Calculated properties

| Crystal | Case | Theory | Remark | Adsorption energy (negative if bound) [eV] |
|---|---|---|---|---|
| W(NtBu)2(NMe2)2 adsorbed on dried amorphous SiO2, with strained, exposed Si and 1.4 free OH per nm² | coverage 0.34 per nm², intact | HSE06-D3//r2SCAN+rVV10 | the same calculation in r2SCAN+rVV10 missed its lab check; one small patch, and a learned potential made the glass; the surface is metastable, as it has a lower form | -3.23 |